With r2SCAN+U, we obtain for LaCe3Ti4O12 (lanthanum cerium titanium oxide) (space group Pm) a convex hull distance ΔE_hull of 3 meV/atom and a calculated density of 6.26 g cm⁻³.
With r2SCAN meta-GGA, we obtain for Hf3Ru4Ga intermetallic (space group R-3m) a reflectance trough wavelength of 580 nm and a dip reflectivity R_dip of 44 %.
Calculations on NbNiIr2 intermetallic (space group P4/mmm) with r2SCAN meta-GGA yield a PDOS(EF) of niobium 4d orbitals per eV per atom of Nb of 0.18, a PDOS(EF) of nickel 3d orbitals per eV per atom of Ni of 0.41 and a PDOS(EF) of iridium 5d orbitals per eV per atom of Ir of 0.39.
With r2SCAN meta-GGA, we obtain for CaLaPd5P2 (space group P4/mmm) a nearest-neighbour spacing d(P–P) of 2.31 angstrom, a shortest Pd–P distance of 2.42 angstrom, a shortest Ca–Pd distance of 2.93 angstrom, a nearest-neighbour spacing d(Pd–Pd) of 2.93 angstrom and a shortest La–Pd distance of 3.15 angstrom.
With HSE06 hybrid DFT, we obtain for Mg2Mn3ScS8 (magnesium manganese scandium sulfide) (space group C2/m) a computed minimum direct band gap of 0.21 eV.
With r2SCAN meta-GGA, we obtain for HfPtAl intermetallic (space group P-62c) an interband ε2 at 0.5 eV of 24, an interband ε2 at 0.75 eV of 21, an interband ε2 at 1 eV of 25, an interband ε2 at 1.25 eV of 27, an interband ε2 at 1.5 eV of 28 and an interband ε2 at 2 eV of 26.
With r2SCAN with spin–orbit coupling, we obtain for C9H9ClO3 (space group P2_1) a spin splitting of the valence band of 0.00 meV and a spin-orbit-induced spin splitting in the conduction band of 0.00 meV.
Calculations on MnPt6Ga (space group P4/mmm) with r2SCAN meta-GGA yield a ρλ product along the least favorable axis of 8.55 ×10⁻¹⁶ Ω m² and a degree of spin polarization of the current of 11 %.
Calculations on N3PZr4 (space group P6_3/mmc) with r2SCAN meta-GGA yield a mean Bader charge on zirconium atoms of 1.88 e, a mean Bader charge on phosphorus atoms of -1.61 e and a mean Bader charge on nitrogen atoms of -1.96 e.
With r2SCAN+rVV10, we obtain for FSbSr (space group P2_1/m) a PDOS(EF) of strontium 4d orbitals per eV per atom of Sr of 0.068, a PDOS(EF) of antimony 5s orbitals per eV per atom of Sb of 0.023, a PDOS(EF) of antimony 5p orbitals per eV per atom of Sb of 0.27 and a PDOS(EF) of fluorine 2p orbitals per eV per atom of F of 0.004.
Calculations on La2Au3ZnIn4 intermetallic (space group P-4m2) with r2SCAN meta-GGA yield a formation energy of -0.64 eV atom⁻¹.
Calculations on ZrTe2S (space group P21/m) with HSE06 hybrid DFT yield a bandgap calculated with spin–orbit coupling (SOC) of 0.00 eV.